Task: estimate the PBEsol result for Ba3Ti2SnO9 (Pmm2) (+1.5% uniaxial strain along [010]).
Answer: mean electron effective mass 1.30 electron masses

Task: estimate the LDA result for cadmium sulphide (CdS) (P6$_3$mc, hexagonal).
Answer: mean electron effective mass 0.12 electron masses
As measured, CdS (wurtzite, P63mc) has an electron mass of 0.21 m_e (300 K).

Task: estimate the revPBE result for Cd$_2$SeS (Pmn2$_1$, orthorhombic) (+0.5% (001) biaxial strain).
Answer: mean electron effective mass 0.10 electron masses

Q: What does PBEsol give for InGaAl2N4 (P3m1) (-0.5% uniaxial strain along [1-100])?
A: The mean electron effective mass is 0.20 electron masses.

Task: estimate the r²SCAN result for Ba$_2$SrTi$_3$O$_9$ (Cmmm, orthorhombic) (-1% (001) biaxial strain).
Answer: mean electron effective mass 0.62 electron masses

Q: What does LDA give for GeSi$_3$ (Cm, monoclinic) (uniaxial strain ε = +1.5% along [100])?
A: The mean electron effective mass is 0.28 electron masses.

Q: What does PBE+D3(BJ) give for MgZnS$_{10}$ (C2/m, monoclinic) (remark: doubtful)?
A: The mean electron effective mass is 1.55 electron masses.

Q: What does GFN1-xTB (tight binding) give for GeSi$_4$ (C2/m, monoclinic) (uniaxial strain ε = +2% along [010])?
A: The mean electron effective mass is 0.40 electron masses.

Q: What does PBEsol give for In$_3$AlGa$_2$P$_6$ (P31m, trigonal) (-2% (0001) biaxial strain) (remark: doubtful)?
A: The mean electron effective mass is 0.32 electron masses.

Task: estimate the GFN1-xTB (tight binding) result for ZrSi$_5$N$_8$ (R$\bar{3}$m, rhombohedral) (remark: doubtful).
Answer: mean electron effective mass 2.59 electron masses

Q: What does r²SCAN give for a sheet of GeSnS2Se2 (remark: doubtful)?
A: The mean electron effective mass is 0.38 electron masses.

Task: estimate the LDA result for ZrTiCl$_8$ (P2, monoclinic) (+1.5% biaxial strain in (001), no Poisson relaxation) (remark: doubtful).
Answer: mean electron effective mass 5.49 electron masses